DFT results

r2SCAN on r2SCAN+rVV10 geometries run on adsorbate-free Si(100) with buckled Si-Si dimers in a p(2×2) arrangement, surface Si atom (bonded to 3 Si, and to S of the adsorbate; 0.3 Å below the adsorbate-free surface's top heavy atom) beside reacted SOCl2 (split into OS (on Si) and 2 × Cl (on Si)), at a coverage of 0.85/nm² (remark: other products may be lower) finished: ground-state QTAIM charge of Si = 0.56 e, final-state partial charge on Si from Bader analysis, including the charge of the core hole = -0.76 e
r2SCAN on r2SCAN+rVV10 geometries run on dehydrated a-SiO2 (strained, exposed Si sites, 1.4 free OH nm⁻²), surface Si atom (bonded to 3 O, and to O of the adsorbate; 1.3 Å below the adsorbate-free surface's top heavy atom) beside reacted SiPh(OMe)3 (split into C8H11O2Si (on O) and CH3O (on Si)), at a coverage of 0.69/nm² (remark: one small patch, and a learned potential made the glass; the surface is metastable, as it has a lower form; other products may be lower) finished: ground-state QTAIM charge of Si = 3.23 e, final-state partial charge on Si from Bader analysis, including the charge of the core hole = 3.48 e
r²SCAN run on 4H-SiC (space group P63mc), P on C's site next to interstitial O, 4H polytype, charge -1, on the C site with 4 Si at 1.89 Å finished: QTAIM charge of a single Si atom 0.3 Å away from the defect centre = 2.80 e, mean Bader charge on 2 C atoms at 1.9 Å from the defect centre = -2.70 e, QTAIM charge of a single C atom 2.0 Å away from the defect centre = -2.68 e, mean Bader charge on 2 Si atoms at 3.0 Å from the defect centre = 2.78 e, QTAIM charge of a single Si atom 3.1 Å away from the defect centre = 2.71 e, mean Bader charge on 3 Si atoms at 3.3 Å from the defect centre = 2.67 e
r²SCAN run on β-silicon nitride, oxygen–oxygen complex (O(N)–O(i)), charge state -1, at the N site with 3 Si neighbors at 1.73 Å finished: QTAIM charge of a single Si atom 0.7 Å away from the defect centre = 3.10 e, QTAIM charge of a single N atom 1.6 Å away from the defect centre = -2.31 e, mean Bader charge on 2 N atoms at 1.7 Å from the defect centre = -2.31 e, QTAIM charge of a single Si atom 2.9 Å away from the defect centre = 3.08 e, QTAIM charge of a single N atom 3.1 Å away from the defect centre = -2.30 e, mean Bader charge on 2 Si atoms at 3.5 Å from the defect centre = 3.12 e